{"formula": "baddeleyite-type hafnium dioxide", "case": "F_O–Nb_Hf pair, charge +1, spin 1/2, on the O site with 3 Hf at a mean 2.08 Å, about C1 symmetry, nucleus: Hf with 7 O at 2.04 to 2.25 Å, 3.37 Å from the atom with the most spin", "xc": "DD-PBE0 on HSE06 geometries", "net spin on the atom (in its Voronoi cell) [electrons]": 0.003}